Simulation summary

DFT (r2SCAN) predicts that Ti2RuPd (P4/mmm) has an interband ε2 (0.5 eV) of 51, an interband ε2 (0.75 eV) of 37, an interband ε2 (1 eV) of 24, an interband ε2 (1.25 eV) of 18, an interband ε2 (1.5 eV) of 14 and an interband ε2 (2 eV) of 18.
DFT (r2SCAN) predicts that CrN (I4₁md) has an interband ε2 (0.5 eV) of 65, an interband ε2 (0.75 eV) of 52, an interband ε2 (1 eV) of 47, an interband ε2 (1.25 eV) of 31, an interband ε2 (1.5 eV) of 25 and an interband ε2 (2 eV) of 20.
DFT (r2SCAN) gives Ca₂Ag₇Zn (P4̄m2) an interband ε2 (3 eV) of 2.6 and an interband ε2 (5 eV) of 4.0.
DFT (r2SCAN) gives YZr₂Al₆ (P6/mmm) an interband ε2 (3 eV) of 21 and an interband ε2 (5 eV) of 11.
DFT (r2SCAN) gives Mn₄Co₃Ni (I4/mmm) an interband ε2 (3 eV) of 23 and an interband ε2 (5 eV) of 6.9.
DFT (r2SCAN) predicts that V₃ZnN (Cmcm) has an interband ε2 (0.5 eV) of 71, an interband ε2 (0.75 eV) of 63, an interband ε2 (1 eV) of 49, an interband ε2 (1.25 eV) of 36, an interband ε2 (1.5 eV) of 30 and an interband ε2 (2 eV) of 25.
DFT (r2SCAN) gives Mg₂IrCu (P4/mmm) an interband ε2 (3 eV) of 11 and an interband ε2 (5 eV) of 4.5.
DFT (r2SCAN) gives Fe2C (Pnnm) an interband ε2 (3 eV) of 17 and an interband ε2 (5 eV) of 8.2.
DFT (r2SCAN) predicts that HoNiSn (Pnma) has an interband ε2 (3 eV) of 12 and an interband ε2 (5 eV) of 9.0.
DFT (r2SCAN) predicts that NiAs-type NiBi (P63/mmc) has an interband ε2 (3 eV) of 18 and an interband ε2 (5 eV) of 6.6.
DFT (r2SCAN) predicts that Mg₃In₁₂Sn (P4/mmm) has an interband ε2 (0.5 eV) of 223, an interband ε2 (0.75 eV) of 134, an interband ε2 (1 eV) of 99, an interband ε2 (1.25 eV) of 56, an interband ε2 (1.5 eV) of 32 and an interband ε2 (2 eV) of 13.
DFT (r2SCAN) gives SrPd₂In₃ (Cmcm) an interband ε2 (3 eV) of 9.4 and an interband ε2 (5 eV) of 5.1.